YGa [Cmcm]
functional: r2SCAN+rVV10
density: 5.57 g/cm³
energy above competing phases: -33 meV/atom
cohesive energy: 4.46 eV/atom
states at Fermi level: 0.53 per eV per atom

defect chalcopyrite HgAl2S4
functional: r2SCAN
magnetic moment: 0.00 μB/atom

Ca3Mg4In4 [Immm, #71]
functional: r2SCAN
density: 3.79 g/cm³
energy above competing phases: 17 meV/atom
cohesive energy: 2.44 eV/atom
states at Fermi level: 0.49 per eV per atom

Ag16Cd7ZrSi8O32 [P1]
functional: r2SCAN
volume: 13.7 Å³/atom

Pd5Pt5In2 [C2/m, #12]
functional: r2SCAN
density: 15.30 g/cm³
energy above competing phases: 21 meV/atom
cohesive energy: 4.80 eV/atom
states at Fermi level: 0.84 per eV per atom

Rb2MnH6 [Fm-3m, #225]
functional: HSE06
calculated band gap: 4.51 eV

LaLuSe3(011) surface [Cmcm, #63]
functional: r2SCAN+rVV10
surface energy: 0.72 J/m2

Nb3Al2 [P4/mbm], (100) surface
functional: r2SCAN
work function: 3.93 eV

ZrRu3O8 [Immm, #71]
functional: r2SCAN
bulk modulus: 244 GPa

B3 ZnO, Ag-on-Zn substitution (Ag_Zn)
functional: the study of a defect (r2SCAN, against HSE06's band edges)
defect's formation energy in mid-gap, under the growth that favours it: 2.06 eV

Ca3SiO5 [P63mc], (10-10) surface
functional: r2SCAN
surface energy: 1.28 J/m2

IrPt(0001) surface [R-3m, #166], sites: 1
functional: RPA, on RPBE's structures
adsorption energy of H in the RPA: -0.24 eV
adsorption energy of O in the RPA: 1.48 eV
adsorption energy of H less that of O in the RPA: -1.72 eV